First-principles data

Compound  Space group  System  Functional  Remark  Result
ordered In1.5Ga0.5O3  Ia-3, #206  ion: Cu, by: interstitial, directions: 1  HSE06 (on a learned potential's structures, which DFT didn't relax again where its forces were small, with any size correction from that potential's own relaxations, and in HSE06's lattice)  -  HSE06 migration barrier of interstitial Cu along the lowest-energy path 0.801 eV
Ru2YSiC(112) slab  Cmcm, #63  -  r2SCAN+rVV10  -  surface energy 2.05 J/m^2
CaFe2I8  P-3m1  -  r²SCAN  -  shear elastic modulus 4 GPa; Young's modulus 10 GPa
IrNiSi(111) slab  F-43m, #216  sites: 1  RPA, on RPBE's structures  -  RPA adsorption energy of H -0.45 eV
Al2GeSe  I-42d, #122  Si(Se) center  r2SCAN, against HSE06's band edges  -  donor ionization energy 1.62 eV; depth of the deepest CTL from the closest band edge 0.85 eV
In8Cr(PF6)7F6  P1  -  r²SCAN  the magnetic order is undecided  magnetic moment per atom 0.02 μB per atom
Bi2Sr5O2  P4/mmm, #123  -  r2SCAN+rVV10  with most of the surface rearranged  elongation of the Wulff shape 1.2; flatness of the Wulff polyhedron 1; largest {hkl} Wulff area fraction 50 %; average surface energy γ_avg of the Wulff particle 0.76 J/m^2; formation energy of a 5 nm nanoparticle -1.800 eV atom⁻¹; ECS sphericity 0.96
Sr2CrO4  I4/mmm  (100) surface  r2SCAN+U  -  surface energy 0.67 J/m^2
SnMgAsP(001) slab  I212121, #24  -  r2SCAN+rVV10  -  electron affinity Eea calculated with a semilocal XC functional 3.91 eV; semilocal ionization energy 5.48 eV
V5Sr3O12  Ia-3d, #230  transition: Curie  HSE06 fit to orders  -  TC^MFA (HSE06 total-energy mapping) 101 K; HSE06 Weiss constant from a fit to ordered spin states 93 K; magnon bandwidth from HSE06 energy mapping 75 meV; HSE06 spin wave stiffness coefficient from exchange constants fitted to spin configurations 75 meV Å²
CaPd5Te  P4/mmm  -  r²SCAN  -  cell volume per atom 18.1 Å³/atom
Cu7Y2(01-15) slab  R-3m, #166  -  r²SCAN  -  surface energy 1.44 J/m^2
ordered YAs0.5P0.5  R-3m, #166  -  r²SCAN  -  ρ_calc 4.95 g/cm3; energy of cohesion 5.46 eV atom⁻¹; D(EF) 0.077 per eV per atom
TaV2C2  R-3m  dilute Cr solute  GGA-PBEsol  -  enthalpy of solution of Cr substituting for V 0.63 eV; solution energy of Cr on the V site at saturation 0.63 eV; volume change per Cr atom substituting for V -1.6 Å^3
ilmenite-type SnCdO3  -  -  G0W0 with the Wannier-Mott model (from r2SCAN)  with the binding by the Wannier-Mott model  lowest zero-momentum exciton energy EX (G0W0/BSE) 3.03 eV
Sn3Sr7O2(010) slab  Cmmm, #65  -  r²SCAN  -  electron work function 3.13 eV